Al interstitial within a freestanding 2H-WSe$_2$ monolayer / hybrid DFT (HSE06) (remark: the same atoms are lower as another defect; such sites, shapes and spins missed their lab check) / distance from the Al atom to its nearest neighbour, Se (charge +1): 2.34 Å / Bader charge of the Al atom (charge +1): 2.07 e / net spin moment (charge 0): 1 μB / distance from the Al atom to its nearest neighbour, Se (charge 0): 2.34 Å / Bader charge of the Al atom (charge 0): 2.06 e / net spin moment (charge -1): 0.0 μB